Compound & Symmetry & Case & Theory & Remark & Result \\
\hline
gaseous CrMe & - & name: methylchromium & ωB97M-V//ωB97X-D3(BJ) & not checked against measurements & vertical ionization energy 7.20 eV; first adiabatic ionization energy 7.16 eV; vertical electron affinity 0.49 eV; EA_adiab 0.52 eV; vertical electron detachment energy of the anion 0.52 eV \\
m-ZrO$_{2}$($\bar{1}$11) hydroxylated with 4.5 bridging OH nm⁻² & - & reaction [C4H10O3P]H* + MoO2Cl2 → [C4H10O3P]MoO2Cl* + HCl at a full inhibitor layer of butylphosphonic acid (bound by BuPO3H2 + OH* → PC4H10O3* + H2O; 4.5 per nm²), supercell area 1.33 nm², p$_{gas}$ = 10 Pa & transition-state theory on HSE06-D3(BJ)//r2SCAN+rVV10 & not checked against measurements; a chelated product may be lower; an unconfirmed saddle; the reference layer relaxed to a lower form; with estimated vibrations & log10 of the backward rate constant (s⁻¹) at 400 °C 7.9 \\
disilicon dinitride oxide & Cmc2$_{1}$, #36 & point defect $\mathrm{Zn_{Si}}$, spin-3/2 center with charge +1 and roughly C1 symmetry & PBEsol on HSE06 geometries & not fully relaxed & total spin population on the N atoms 2.51 electrons; total spin population on the O atoms 0.36 electrons; total spin population on the Si atoms 0.03 electrons; total spin population on the Zn atoms 0.10 electrons \\
beta-gallia & - & point defect $\mathrm{Ag_{Ga}}$, Ga sublattice position coordinated by 6 O atoms, mean separation 2.00 Å, total spin magnetization 2 μB (charge state 0), 1 μB (charge state -1) & DFT-r2SCAN & the host also self-traps holes; such barriers missed their lab check, and real ones can be far lower & Marcus barrier height for hole trapping at the defect with charge -1 0.20 eV \\
gas-phase reaction SiH(CH$_{3}$)$_{3}$ + HCOOH → SiH(CH$_{3}$)$_{2}$(OCHO) + CH$_{4}$ & - & - & transition-state theory with Eckart tunneling on PW6B95-D3(BJ)//ωB97X-D3(BJ) & the same calculation in ωB97M-V missed its lab check on rates & log10 k at 100 °C (high-pressure limit, k in cm³ molecule⁻¹ s⁻¹) -36.5; log10 k at 200 °C (high-pressure limit, k in cm³ molecule⁻¹ s⁻¹) -32.0; log10 k at 300 °C (high-pressure limit, k in cm³ molecule⁻¹ s⁻¹) -29.0; log10 k at 400 °C (high-pressure limit, k in cm³ molecule⁻¹ s⁻¹) -26.8 \\
amorphous In-Ga-Zn-O (In:Ga:Zn = 1:1:2) & - & Zn atom (bonded to 4 O; 3.63 Å from the defect) at an O vacancy holding two H (charge +2; as one H on metal and a hydroxyl; the missing O was bonded to 1 In and 3 Zn; nearest metals Zn at 2.0 Å, Zn at 2.0 Å, In at 2.1 Å, Zn at 2.4 Å and Zn at 3.6 Å) & DFT-r2SCAN & such values missed their lab check; a learned potential made the glass & ⁶⁷Zn quadrupolar coupling constant C_Q -36.4 MHz; η (EFG) 0.73 \\
molybdenum & Im$\bar{3}$m, #229 & He on an interstitial site at the 90° (edge) 1/2⟨111⟩ dislocation, 1/2⟨111⟩(110) slip system, dislocation line along ⟨112⟩, one defect every 7.7 Å along the dislocation & DFT-PBEsol & - & d$_{NN}$(He) at the dislocation core 1.77 Å; Löwdin charge on He at the dislocation core 0.17 e; distance from the dislocation core center to the most stable site 1.4 Å; percentage excess in Voronoi volume at its preferred site in the pristine core 6.8 % \\
polar dissociation of an isolated MoH$_{2}$Cl$_{2}$ molecule by electron impact to isomerized MoH$_{2}$Cl⁺ and Cl⁻ & - & - & ωB97M-V//ωB97X-D3(BJ) & not checked against measurements & reaction threshold energy from thermochemistry at 0 K 8.40 eV \\
Ca-deficient perovskite CaTiO$_{3}$ with 1 Ca-site vacancy and 2 Ca-site La per 8 f.u. & - & lowest arrangement found, stress-free, space group Pmm2, pseudocubic axes a ≤ b ≤ c & DFT (LDA) & not checked against measurements; the perovskite cell's tilts and polarity may come from its cation order; the cell is polar, so this may be a frozen ferroelectric's response; includes local shifts around the defects & P$_{ionic}$ from formal oxidation states 25.3 μC/cm2 \\
SiBr$_{4}$ on an isolated monolayer of MoS$_{2}$ & - & adsorbed as the whole molecule, 0.72 per square nanometre & RPBE-D3//r2SCAN+rVV10 & not checked against measurements & adsorbate binding energy E$_{b}$ (more negative = stronger binding) -0.53 eV \\
copper dialuminide & I4/mcm, #140 & Ni diffusion via vacancies, substituting for Al, as a complex with a vacant Al site & optB86b-vdW on r2SCAN geometries & the same calculation in r2SCAN missed its lab check & Q at fixed vacancy concentration 0.62 eV \\
the gas-phase oxidative addition Ru(CH2CHCHCH2)(CO)2 + H2 → RuH2(CH2CHCHCH2)(CO)2 & - & - & ωB97X-D3(BJ) & - & Ru partial charge in the first reactant (Hirshfeld scheme) 0.31 e; length of the reacting H–H bond in the second reactant 0.76 Å; Mayer bond order of the reactive hydrogen–hydrogen bond in reactant 2 1.00 \\
gaseous MoFCl2 & - & name: dichlorofluoromolybdenum & binary-encounter-Bethe (BEB) theory on Hartree-Fock orbitals with an ωB97M-V threshold & not checked against measurements; Hartree-Fock's electronic state may differ from DFT's & Maxwellian-averaged ionization rate coefficient at an electron temperature of 2 eV 1.6e-16 m³/s; Maxwellian-averaged ionization rate coefficient at an electron temperature of 3 eV 1.6e-15 m³/s; Maxwellian-averaged ionization rate coefficient at an electron temperature of 5 eV 1.2e-14 m³/s; Maxwellian-averaged ionization rate coefficient at an electron temperature of 10 eV 6.8e-14 m³/s \\
wurtzite-type ZnO containing Ti at 4.17% of cation sites and charge-balancing cation vacancies at 4.17% of cation sites & - & cell and ions relaxed to zero stress, one Zn$_{44}$Ti$_{2}$O$_{48}$ SQS cell, single ferroelectric domain & DFT-PBEsol & not checked against measurements & elastic tensor component C$_{11}$ 174 GPa; elastic tensor component C$_{12}$ 103 GPa; elastic tensor component C$_{13}$ 91 GPa; elastic tensor component C$_{33}$ 181 GPa; elastic tensor component C$_{44}$ 33 GPa \\
the gas-phase dissociative ionization e⁻ + MoCl5(NH2) → MoCl5⁺ + NH2 + 2 e⁻ & - & - & ωB97M-V//ωB97X-D3(BJ) & not checked against measurements & reaction threshold energy from thermochemistry at 0 K 10.70 eV \\
diffusion of subsurface H toward the Pd(111) surface & - & 1.7 H/nm², subsurface (≤ 2.15 Å deep) → surface, most stable site of each & r2SCAN+rVV10 on rescaled rev-vdW-DF2 geometries & - & energy barrier for the entire pathway, neglecting zero-point vibrational energy 0.00 eV \\
monoclinic HfO2(010) between TiN(001) electrodes & - & N atom (bonded to 5 Ti at 2.09 to 2.15 Å and 1 La at 2.84 Å; bonded to the added La; in the electrode's outer plane) at La on Hf's site (2.8 Å into the monoclinic HfO2(010) from the electrode's outer plane) in a stack & r2SCAN ΔSCF & atoms' shifts narrowly missed their lab check; one small model of the interface; the stack has a lower, rebuilt form & N 1s BE (vs. E$_{F}$, calibrated to one measured line) 396.79 eV; N 1s binding energy shift with respect to the average peak position within the electrode without the defect -0.25 eV \\
gaseous ClO2F⁺ & - & doublet, in loosely held pieces, cation of: fluorodioxochlorine & ωB97X-D3(BJ) & - & ZPE 0.220 eV \\
α-aluminium oxide & R$\bar{3}$c, #167 & point defect $\mathrm{Zr_{Al}}$, lowest formation energy configuration for each q & DFT-r2SCAN & the supercell may bias an open shell's anisotropy; not checked against measurements & minimum principal component of the elastic dipole tensor for q = 0 (positive = expansive) 15.0 eV; middle principal value of the elastic dipole tensor P$_{ij}$ at q = 0 (positive = expands the crystal) 20.9 eV; largest principal value of the elastic dipole tensor in charge state 0 (positive for lattice expansion) 22.5 eV \\
ordered Ga$_{0.125}$Al$_{0.875}$N & Cm, #8 & point defect $\mathrm{S_{N}}$, atomically ordered alloy, substitution at the 4b Wyckoff site, 4 neighbouring Al atoms, average site–Al distance 1.89 Å & DD-RSH-CAM & a lower state may be missing; a less sure level; may be too shallow; this method missed its lab check & E(+/0) - E$_{VBM}$ 5.76 eV; E$_{CBM}$ - E(+/0) 0.22 eV \\
a 5-layer stack of WS2 in AbA CaC AcA CaC AbA stacking & - & sites lettered from the bottom, anions in capitals & rev-vdW-DF2 & not checked against measurements & van der Waals gap between the facing atomic planes of layers 1 and 2 from the bottom 3.051 Å; van der Waals gap between the facing atomic planes of layers 2 and 3 from the bottom 3.055 Å; van der Waals gap between the facing atomic planes of layers 3 and 4 from the bottom 3.055 Å; van der Waals gap between the facing atomic planes of layers 4 and 5 from the bottom 3.051 Å \\
non-crystalline In-Ga oxide of metal composition In:Ga = 1:1 & - & In atom (with a share of the trapped electrons; neighbours O at 2.08, 2.14, 2.17 and 2.50 Å; nearest metal Ga at 2.55 Å; 2.19 Å from the defect) at an O vacancy (charge 0; the missing O was bonded to 1 In and 2 Ga; nearest metals Ga at 1.6 Å, In at 2.2 Å, Ga at 3.1 Å, Ga at 3.7 Å and In at 3.8 Å) & DFT-r2SCAN & not checked against measurements; a learned potential made the glass; with the core hole its sign may differ & In 1s binding energy shift without final-state effects, relative to the In average in the defect-free film -0.04 eV; initial-state contribution to the In 1s binding energy shift, referenced to the same atom with no defect present 0.06 eV \\
the gas-phase reaction WF6 → WF5 + F & - & - & r2SCAN+rVV10//PBE0-D3(BJ) & - & reaction enthalpy at 298 K 527.5 kJ/mol \\
Zr(OEt)4 adsorbed on α-cristobalite SiO2(101) with 4.9 single silanols per nm² & - & adsorbed as the whole molecule, 0.61 per square nanometre & r2SCAN+rVV10 & - & net atoms-in-molecules (Bader) charge on the adsorbate 0.08 e; vacuum level shift upon adsorption -0.34 eV \\